We ran r2SCAN molecular dynamics on the recoil ejection of SiF3 from the surface of reconstructed amorphous SiO2 with OH, plus 5.5 HF per nm² (COM kick to SiF3 along the outward normal, E_recoil = 23.74 eV, 2 Si-O bonds to slab, group's Si at depth 1.77 Å from topmost atom, A_cell = 1.45 nm², T = 0 K, one run) (remark: a learned potential made the glass) and found that its change in SiF3 height from 0 to 69.27 fs is 3.51 angstrom, its change in SiF3 height from 0 to 84.94 fs is 4.01 angstrom, its change in SiF3 height from 0 to 101.28 fs is 4.52 angstrom and its change in SiF3 height from 0 to 117.78 fs is 5.04 angstrom.